Computed values

| Compound | Symmetry | Method | Electron band mass [m₀] |
|---|---|---|---|
| BiHgZn2I3 | Pm, monoclinic | HSE06 | 0.07 |